r²SCAN+rVV10 run on polar Pca2₁ Hf0.5Zr0.5O2 with cation-site fractions of 9.38% Ga and 9.38% V, zero stress, one Hf13Zr13Ga3V3O64 SQS supercell, coherent switching path through the t-phase (remark: not checked against measurements; the tetragonal structure is distorted; the reversed state isn't stable) finished: barrier to reach the tetragonal phase = 6.3 meV per formula unit